According to r2SCAN meta-GGA, a neutral vacancy on the scandium sublattice (VSc) in ordered ScTiGe0.5Si0.5 (P4mm) (1a site (0, 0, 0), Sc-rich conditions) has a defect formation energy without geometry optimisation of 3.75 eV.
At the HSE06 hybrid DFT level, AgTcO4F (P-1) shows a calculated VBM–CBM gap of 1.90 eV.
At the r2SCAN+rVV10 level, Sb2OSe2 (C2/m) shows an rms displacement u_rms of Se along [100] at T = 298 K of 0.111 Å, an rms vibrational amplitude of Se in the b direction at 298 K of 0.105 Å and an rms vibrational amplitude of selenium in the c direction at 298 K of 0.113 Å.
At the r2SCAN meta-GGA level, Ti3VMn2 (P4/mmm) shows an absolute value of the nuclear quadrupole coupling constant of manganese of 12.6 MHz and a maximum manganese nuclear quadrupole resonance (NQR) frequency of 3.79 MHz.
At the r2SCAN+U level, A-site-ordered perovskite YMn3Al4O12 (temp. 300 K) shows a frequency at which the normalised accumulated lattice thermal conductivity reaches 50% of 85 cm^-1 and a frequency at which the normalised accumulated lattice thermal conductivity reaches 90% of 372 cm^-1.
At the r2SCAN meta-GGA level, the 193Ir Mössbauer parameters of YbIr3B2 (P6/mmm) shows a Mössbauer quadrupole splitting of iridium of -0.84 mm/s, a principal EFG component V_zz at the Ir site of -4.95 ×10²¹ V/m² and an EFG asymmetry parameter η at the Ir site of 0.83.
According to r2SCAN meta-GGA, the 193Ir Mössbauer spectrum of Y3Sc3IrTe2 (P-62m) has a Mössbauer quadrupole splitting of iridium of 2.66 mm/s, a principal EFG component V_zz at the Ir site of 17.2 ×10²¹ V/m² and an EFG asymmetry parameter η at the Ir site of 0.00.
According to r2SCAN meta-GGA, Hf2Mn (C2/m) (remark: With all its spins parallel, the crystal lies 21 meV per spin above this order in r2SCAN, which is far less than in the model. So its spins don't follow the model, and none of these values can be relied on) has a Néel transition temperature of 531 K, a molecular-field ordering temperature of 734 K, a Curie–Weiss temperature of 254 K, a magnon bandwidth of 195 meV, a maximum magnon velocity of 30 km/s and a minimum magnon velocity v_min of 23 km/s.
At the r2SCAN meta-GGA level, a random alloy of Gd1.25La0.75Sn2O7 (Fd-3m) shows an energy of mixing of 1.2 meV/atom, a regular-solution coefficient of the mixing energy of 0.027 eV per shared site and a total spin moment per atom of 0.00 μB/atom.
According to r2SCAN with HSE06 band edges, a hafnium-on-niobium substitution (HfNb) in B-niobium(V) oxide (C2/c) (under the most favorable growth conditions for the defect) (remark: further charges may be stable) has an E_form at the VBM (q = -1) of 3.03 eV.
At the HSE06 with spin–orbit coupling level, Ag3InGa2Se6 (I-4) shows an undoped Seebeck coefficient at 600 K in the density-of-states scattering model of -1015 uV/K.
According to r2SCAN with HSE06 band edges, O vacancy in Ba2InNbO6 (Fm-3m) (remark: further charges may be stable) has a zero-phonon line (ZPL) for hole capture at q = 0 of 3.08 eV, a Franck-Condon shift d_FC for capture of a hole by a center of charge 0 of 1.28 eV, an average vibrational quantum for hole capture by a center of charge 0 of 45 meV, a lower-bound Huang-Rhys factor for capture of a hole by the defect with charge 0 of 28.1, a classical hole capture barrier (q = 0) of 0.64 eV and an emission peak energy for radiative hole capture in charge state 0 of 1.80 eV.